Crystal, Case, Theory, Remark, "EB(In 3d) − ⟨EB(In 3d, defect-free film)⟩ [eV]"
a-InGaZnO4 (cooling rate 3 K/ps), "In atom (with a share of the trapped electrons; neighbours O at 2.15, 2.21, 2.22, 2.28 and 2.59 Å; nearest metal In at 2.96 Å; 1.9 Å from the defect) at an O vacancy (charge 0; the missing O was bonded to 2 In and 1 Zn; nearest metals In at 1.8 Å, In at 1.9 Å, Zn at 2.0 Å, Ga at 3.0 Å and Zn at 3.4 Å)", r2SCAN ΔSCF, not checked against measurements; a learned potential made the glass, -0.10